{"compound": "HfZrN2", "space_group": "P63/mmc", "method": "LAK", "calculated E_g [eV]": 0.00}
{"compound": "ordered Zr0.5Ti0.5Si", "space_group": "Pmn21, No. 31", "method": "LAK", "DOS within ~0.4 eV of E_F [states/eV per atom]": 0.326}